crystal & system & functional & shortest Zn-Si distance [Å] & shortest Zn-Ti distance [Å] & Bader charge of the Zn solute [e] & expansion normal to the boundary, relative to the clean one [Å] \\
\hline
Zn replacing Si at the (011) twin boundary of C54-type TiSi$_2$ & areal solute density 0.88 atoms/nm², lattice parameters ordered a < b < c & r2SCAN & 2.34 & 2.54 & -0.23 & 0.02 \\